First-principles data

r2SCAN+rVV10 run on Sb₂Te (0001) on a ScAl₃N₄ (010) [wurtzite (11-20)] substrate (remark: this method failed a lab check: work of separation) finished: ideal work of separation = 0.56 J/m2
r2SCAN+rVV10 run on CuAlS₂ (101) on a Ca₃PN (110) substrate finished: ideal work of separation = 1.24 J/m2, minimum distance across the interface d_min = 1.85 Å, interface dipole Δ = 1.72 eV
r2SCAN+rVV10 run on Ba₂CaWO₆ (112) on a RuSb₂ (010) substrate finished: ideal work of separation = 0.77 J/m2, minimum distance across the interface d_min = 2.04 Å, interface dipole Δ = -1.71 eV
r2SCAN+rVV10 run on MgSiAs₂ (100) on a MnPS₃ (001) substrate finished: ideal work of separation = 0.31 J/m2, minimum distance across the interface d_min = 2.85 Å, interface dipole Δ = 0.44 eV
r2SCAN+rVV10 run on c-BN (100) on a MgGeAs₂ (001) substrate finished: ideal work of separation = 1.53 J/m2, minimum distance across the interface d_min = 1.95 Å, interface dipole Δ = 0.36 eV
r2SCAN+rVV10 run on Ba₂TiO₄ (001) on a SnS₂ (0001) substrate finished: ideal work of separation = 0.28 J/m2, minimum distance across the interface d_min = 3.29 Å, interface dipole Δ = -0.72 eV
r2SCAN+rVV10 run on P4/mbm Nb3Si2(100) on P63/mmc NiAs(10-10) finished: ideal work of separation = 3.00 J/m2, minimum distance across the interface d_min = 2.31 Å, contact potential difference Φ(Nb₃Si₂) − Φ(NiAs) = -1.64 eV
r2SCAN+rVV10 run on ThO₂ (110)–Pt (111) interface (remark: this method failed a lab check: a work of adhesion's change between two substrates) finished: ideal work of separation = 1.35 J/m2, work of adhesion Wad (at most 2γ_metal) = 1.35 J/m2, contact angle θ = 111 °
r2SCAN+rVV10 run on Mg₂V₂O₇ (011̄) on a TlInS₂ (0001) substrate finished: ideal work of separation = 0.29 J/m2, minimum distance across the interface d_min = 2.77 Å, interface dipole Δ = 1.20 eV
r2SCAN+rVV10 run on ScPO₄ (100)–RuAl (110) interface (remark: this method failed its lab check) finished: ideal work of separation = 0.65 J/m2, work of adhesion Wad (at most 2γ_metal) = 0.65 J/m2, contact angle θ = 139 °
r2SCAN+rVV10 run on GaAs (111)B on an InP (111)A substrate, lattice match 3 finished: work of separation W_sep = 2.03 J/m2, closest atomic contact across the interface = 2.42 Å, interface dipole Δ = 0.57 eV
r2SCAN+rVV10 run on LaSn₃ (110) on an IrO₂ (110) substrate finished: ideal work of separation = 2.95 J/m2, minimum distance across the interface d_min = 2.18 Å, contact potential difference Φ(LaSn₃) − Φ(IrO₂) = -2.72 eV
r2SCAN+rVV10 run on KN₃ (100) on a SnS (100) substrate finished: ideal work of separation = 0.24 J/m2, minimum distance across the interface d_min = 2.97 Å, interface dipole Δ = -0.22 eV
r2SCAN+rVV10 run on AlSb (110) on a Nb₂O₅ (100) substrate finished: ideal work of separation = 0.65 J/m2, minimum distance across the interface d_min = 1.81 Å, interface dipole Δ = -0.38 eV
r2SCAN+rVV10 run on NaF (100) on a GaF₃ (011̄2) substrate finished: ideal work of separation = 0.19 J/m2, minimum distance across the interface d_min = 2.48 Å, interface dipole Δ = -0.03 eV
r2SCAN+rVV10 run on TbMg (111) on a trigonal La₂O₃ (0001) substrate (remark: this method failed a lab check: work of separation) finished: ideal work of separation = 1.31 J/m2
r2SCAN+rVV10 run on Ni₃Si (111) on an AgLaOS (102) substrate (remark: this method failed a lab check: work of separation) finished: ideal work of separation = 1.53 J/m2
r2SCAN+rVV10 run on Lu₂WO₆ (100) on a FeS₂ (100) substrate finished: ideal work of separation = 0.99 J/m2, minimum distance across the interface d_min = 1.97 Å, interface dipole Δ = -0.67 eV
r2SCAN+rVV10 run on tetragonal YSi₂ (001) on an InGaSb₂ (001) [zincblende (100)] substrate (remark: this method failed a lab check: work of separation) finished: ideal work of separation = 0.83 J/m2
r2SCAN+rVV10 run on P-3m1 Er2O2Se(0001) on P4mm PbTiO3(100) finished: ideal work of separation = 1.34 J/m2, minimum distance across the interface d_min = 1.97 Å, interface dipole Δ = 0.18 eV
r2SCAN+rVV10 run on W₅Si₃ (100) on a CdP₂ (010) substrate (remark: this method failed a lab check: work of separation) finished: ideal work of separation = 2.08 J/m2
r2SCAN+rVV10 run on FeCo (110) on a NaMgAs (101) substrate (remark: this method failed a lab check: work of separation) finished: ideal work of separation = 1.29 J/m2
r2SCAN+rVV10 run on Ni(111) on Y2Si2O7(110) (thortveitite structure) (remark: this method failed a lab check: a work of adhesion's change between two substrates) finished: ideal work of separation = 1.21 J/m2, work of adhesion Wad (at most 2γ_metal) = 1.21 J/m2, contact angle θ = 121 °
r2SCAN+rVV10 run on Im-3m Nb(110) on R-3c RhF3(10-11) (remark: this method failed a lab check: work of separation) finished: ideal work of separation = 4.75 J/m2